elementary thallium diffusion step from O to O past Si⁴⁺ at the interface of SiO₂ with (001)-oriented silicon (structural model A, site 30, Si-O-Si bridges of 161° and 154°) by r2SCAN (VASP, on a learned potential's structure) -> ΔE of the hop 0.0966 eV, energy barrier for the hop 0.437 eV
Si hopping along O-Si⁴⁺-O in amorphous SiO2, model E (around 33: Si-O-Si 121° and 164°) by PET-MAD (a learned potential) -> ΔE of the hop 1.54 eV, energy barrier for the hop 1.96 eV
Ga diffusion via the O-Y-O path around site 1 in SiO₂/Si(110) interface model C at a strain of -4.0% (Y on a Si⁴⁺ site, Si-O-Si bond angles of 123° and 144°) by PET-MAD (a learned potential) -> ΔE of the hop 0.622 eV, energy barrier for the hop 0.683 eV
O hopping along O-Si⁴⁺-O at a Si(001)/SiO2 interface, model B (around 1: Si-O-Si 123° and 150°) by PET-MAD (a learned potential) -> ΔE of the hop -0.806 eV, energy barrier for the hop 0 eV
C hopping along O-Si⁴⁺-O in amorphous SiO2, model B (around 140: Si-O-Si 164° and 145°) by PET-MAD (a learned potential) -> ΔE of the hop 0.102 eV, energy barrier for the hop 2.25 eV
interfacial S hop in Si(110)/SiO₂ (strain +4.0%, model D, entry 17, path Si1+ → Si1+ → O, Si-Si = 2.40 Å, Si-O-Si = 128 deg) by PET-MAD (a learned potential) -> ΔE of the hop 2.37 eV, energy barrier for the hop 3.62 eV
Be migration in the +1 charge state along the Si⁰–Si²⁺–O path at the Si(001)/SiO₂ interface under +4.0% strain (model A, entry 20, Si–Si distance 2.36 Å, Si–O–Si angle 139°) by HSE06 (VASP, on a learned potential's structure, mesh: 2) -> ΔE of the hop -0.726 eV, energy barrier for the hop 1.27 eV
nitrogen migrating along Si⁰-Si²⁺-O (entry 30, with 2.37 Å Si-Si bond and 143° Si-O-Si angle) at the model B interface between (001) silicon and SiO₂ at a strain of +2.4% by PET-MAD (a learned potential) -> ΔE of the hop 3.66 eV, energy barrier for the hop 4.32 eV
boron diffusing along Si(2+)-O-Si(4+) at a rough SiO₂-on-Si(001) interface subjected to +0.4% strain (across 26, Si-O-Si angle 159 degrees) by PET-MAD (a learned potential) -> ΔE of the hop 0.200 eV, energy barrier for the hop 0.954 eV
P diffusion along the Si⁰–Si³⁺–NH pathway (NH in place of O) at the Si(110)/SiO₂ interface (model A, entry 43, Si–Si bond length 2.37 Å, Si–O–Si bond angle 145°) under +6.3% strain by PET-MAD (a learned potential) -> ΔE of the hop 2.12 eV, energy barrier for the hop 2.59 eV
B diffusion via the Si³⁺-O-Ga path, with Ga on the Si⁴⁺ site, at a +4.4%-strained rough Si(001)/SiO₂ interface (across site 28, ∠Si-O-Si = 163°) by PET-MAD (a learned potential) -> ΔE of the hop 0.0103 eV, energy barrier for the hop 1.18 eV
Si hopping along Ge(for Si³⁺)-O-Si³⁺ at a Si(110)/SiO2 interface, model D (across 14: Si-O-Si 139°) at -3.0% strain by PET-MAD (a learned potential) -> ΔE of the hop 5.10 eV, energy barrier for the hop 5.11 eV